First-principles data

Q: What does r2SCAN give for the point defect Ga<sub>i</sub><sup>0</sup> in Ga1 Hf2 N1 (space group P6<sub>3</sub>/mmc) (relative to the pure elements, supercell of 32 atoms)?
A: The formation energy E<sub>f</sub> is 0.54 eV.

Task: estimate the PBEsol result for the point defect V<sub>Mn</sub><sup>0</sup> in Cs1 Li1 Mn1 Te2 (space group I-4m2) (relative to the pure elements, supercell of 45 atoms) (remark: not the ground state).
Answer: formation energy E<sub>f</sub> 0.59 eV

Q: What does rev-vdW-DF2 give for the point defect V<sub>Sn</sub><sup>0</sup> (next to 2 Si and 2 Sn) in ordered Si<sub>0.5</sub>Ge<sub>0.125</sub>Sn<sub>0.375</sub> (space group Cmm2) (relative to the pure elements, supercell of 32 atoms) (remark: doubtful: it includes the strain energy of another functional's geometry)?
A: The formation energy E<sub>f</sub> is 1.34 eV.

Q: What does LAK give for the point defect V<sub>N</sub><sup>0</sup> in Mo1 N1 Ti1 (space group P4/nmm) (relative to the pure elements, supercell of 24 atoms) (remark: doubtful: it includes the strain energy of another functional's geometry)?
A: The formation energy E<sub>f</sub> is 2.80 eV.

Q: What does rVV10 give for the point defect v<sub>Se</sub><sup>0</sup> (site 2 of 3) in Hf2 S3 Se3 V1 (space group P1) (relative to the pure elements, supercell of 36 atoms)?
A: The formation energy E<sub>f</sub> is 0.92 eV.

Q: What does HSE06+D3(BJ) give for the point defect Li<sub>i</sub><sup>0</sup> in Hf1 Nb1 Pt1 S6 (space group P3m1) (relative to the pure elements, supercell of 36 atoms) (remark: doubtful: it includes the strain energy of another functional's geometry)?
A: The formation energy E<sub>f</sub> is -2.24 eV.

Task: estimate the MACE-MPA-0+D3(BJ) (machine-learned potential) result for the point defect V<sub>Pb</sub><sup>0</sup> in Cl2 La2 Pb1 (space group P-3m1) (relative to the pure elements, supercell of 30 atoms).
Answer: formation energy E<sub>f</sub> 2.39 eV

Q: What does PBEsol give for a neutral Ta vacancy in Cs2TaBr6 (space group Fm-3m) (36-atom cell, from the pure elements)?
A: The formation energy E<sub>f</sub> is 3.55 eV.

Q: What does MS1 give for the point defect Y<sub>Sc</sub><sup>0</sup> (site 4 of 5) in Al1 N7 Sc5 Y1 (space group Cm) (relative to the pure elements, supercell of 28 atoms) (remark: doubtful: it includes the strain energy of another functional's geometry)?
A: The formation energy E<sub>f</sub> is 0.99 eV.

Q: What does r²SCAN+SOC give for the point defect V<sub>C</sub><sup>0</sup> (site 1 of 2) in C3 Hf4 S1 (space group P6<sub>3</sub>/mmc) (relative to the pure elements, supercell of 48 atoms) (remark: doubtful: it includes the strain energy of another functional's geometry)?
A: The formation energy E<sub>f</sub> is 2.01 eV.

Task: estimate the HSE06 result for the point defect V<sub>Cu</sub><sup>0</sup> in Ag1 Cu2 Mg3 (space group P4/mmm) (relative to the pure elements, supercell of 24 atoms) (remark: doubtful: it includes the strain energy of another functional's geometry).
Answer: formation energy E<sub>f</sub> 0.60 eV

Q: What does r2SCAN give for the point defect P<sub>Se</sub><sup>0</sup> (site 4 of 4) in K1 P1 Se5 Ti1 (space group P-1) (relative to the pure elements, supercell of 32 atoms)?
A: The formation energy E<sub>f</sub> is 1.74 eV.